First-principles data

| compound | space group | system | functional | remark | result |
|---|---|---|---|---|---|
| Nb5Ta | C2/m | - | r2SCAN+SOC | - | D(E) averaged from about 0.2 eV below to about 0.2 eV above EF 1.423 states/eV per atom |
| Cd2YSnN | P4/mmm | - | r2SCAN | - | formation energy -0.35 eV/atom |
| CuAgB2S2Se2 | C2 | - | HLE17 | - | theoretical minimum direct band gap 2.744 eV |
| GaAl2P2N | Imm2 | - | TASK | - | average electron effective mass 0.33 m0 |
| YPd3P | I4mm | - | mBEEF | - | D(E) averaged from about 0.2 eV below to about 0.2 eV above EF 0.550 states/eV per atom |
| NiSnGe | F-43m | - | optPBE-vdW | doubtful | D(E) averaged from about 0.4 eV below to about 0.4 eV above EF 0.423 states/eV per atom |
| SnGe2SSeTe | Cm | - | PBEsol | - | mean bond length at the Ge site for 3-fold coordination 2.644 angstrom; mean bond length at the Sn site for 3-fold coordination 2.900 angstrom |
| Sn4SiGe3 | Cm | uniaxial [001] strain of +0.5% | PBEsol+D3(BJ) | - | V/N 27.9 Å3/atom |
| Sn2HfSiO6 | R3 | - | rVV10 | - | V/N 15.6 Å3/atom |
| Ti2CuAl9 | P-3m1 | - | HSE12s | - | lowest zone-center optical phonon frequency (negative if imaginary) 39.78 1/cm |
| KCl3 | R-3m | - | PET-OMAD-S (machine-learned potential) | - | V/N 38.1 Å3/atom |
| Sc2TeSeH2 | P-6m2 | - | PBEsol | - | hole effective mass (harmonic mean over directions) 0.094 m0; polycrystalline shear modulus in the Voigt-Reuss-Hill approximation 73.09 GPa; modulus of elasticity (Hill average) 173.5 GPa; stiffness matrix element C11 181.8 GPa; stiffness matrix element C12 46.75 GPa |
| Lu3GaC2F4 | Cm | - | LC-ωPBE | - | theoretical VBM–CBM gap 6.82 eV |
| YPd5Te | P4/mmm | - | PBEsol | - | formation energy -0.62 eV/atom |
| BeCd2ZnS4 | R3m | uniaxial [11-20] strain of -2.4% | PBEsol | - | strain energy 2.429 meV atom⁻¹; uniaxial normal stress (compression negative) -1.595 GPa |
| TiRh4Zn2Al | P4/mmm | - | r2SCAN | - | e-ph resistivity at 300 K (I ∥ ab) 7.029 μΩ·cm; ρph(300 K) along c 5.714 μΩ·cm; electron-phonon coupling constant λ 0.094; electron MFP at 300 K 33.66 nm |